Computed values

At the r2SCAN meta-GGA level, Y2Te5O13 in P-1 shows a high-frequency dielectric constant ε∞ of 4.28.
According to r2SCAN meta-GGA, Na5VS4Cl2 in Amm2 has a high-frequency dielectric constant ε∞ of 3.47.
At the r2SCAN meta-GGA level, Na2Pb2Te3 in R-3m shows a high-frequency dielectric constant ε∞ of 10.53, a lowest optical phonon frequency at Γ of 24 cm^-1, a highest zone-centre vibrational frequency including the LO shift of 182 cm^-1 and a mean infrared-active phonon frequency of 24 cm^-1.
At the r2SCAN meta-GGA level, northupite (Na3Mg(CO3)2Cl) shows a high-frequency dielectric constant ε∞ of 2.29, a frequency of the lowest-lying optical mode of 61 cm^-1, a highest zone-centre vibrational frequency including the LO shift of 1565 cm^-1 and a polar coupling factor 1/ε(∞) − 1/ε(0) of 0.259.